| Compound | Symmetry | System | Method | Unit-cell edge length a [Å] | Length of lattice vector c [Å] | ⟨d⟩ from the doped site to its 6 NNs [Å] | per-atom volume change ΔV/V_0 [%] |
|---|---|---|---|---|---|---|---|
| TaWTe4 | P-6m2 | Sb substituting for W, 1 in 4 | rev-vdW-DF2 | 3.696 | 13.72 | 2.961 | 3.269 |
| K3BaSe2Cl | P4/mmm | point defect Te_Cl, 1 in 4 | DFT (r2SCAN) | 6.555 | 6.556 | 3.346 | 2.468 |